DFT results

MgO: MgO with 1 B, 1 O and 2 H added, and 2 Mg removed, in charge state −1, structure aa66d3 by PBEsol → E_rel (start = 0) -0.16 eV
GaN: GaN with 1 C, 1 O and 1 H added, and 2 Ga and 1 N removed, structure 46d2ba by PBEsol → E_rel (start = 0) -0.49 eV
Si: the Si(001) surface with 1 As, 2 B and 1 H added, structure cdbd0b by PBEsol → E_rel (start = 0) -2.33 eV
AlN: AlN with 1 C, 1 Si and 2 H added, and 1 Al and 1 N removed, structure 1dfdd0 by PBEsol → E_rel (start = 0) -1.00 eV
HfO2: polar orthorhombic HfO2 with 1 F, 1 Si and 1 H added, and 1 Hf removed, in charge state +2, structure ccfdfb by PBEsol → E_rel (start = 0) -0.68 eV
ZrO2: monoclinic ZrO2 with 3 C and 1 H added, and 2 O removed, in charge state +1, structure 88fd64 by PBEsol → E_rel (start = 0) -5.67 eV
SiO2: α-quartz with 1 N and 1 O added, in charge state −2, structure c84ff1 by r2SCAN → E_rel (start = 0) -0.73 eV
Ru: the Ru(0001) surface with 1 C, 2 N and 2 H added, structure 787f91 by r2SCAN → E_rel (start = 0) -3.91 eV
GaAs: GaAs with 3 As added, in charge state −1, structure 42849e by PBEsol → E_rel (start = 0) 0.48 eV
SiC: 4H-SiC with 1 B, 2 C and 1 O added, and 1 Si removed, in charge state −1, structure 1d2c47 by PBEsol → E_rel (start = 0) 1.07 eV
TiN: the TiN(001) surface with 1 N, 1 Si and 1 Ti added, structure db3aab by PBEsol → E_rel (start = 0) -0.31 eV
BN: monolayer hexagonal BN with 2 B and 2 O added, and 1 N removed, structure a029f7 by PBEsol → E_rel (start = 0) -3.24 eV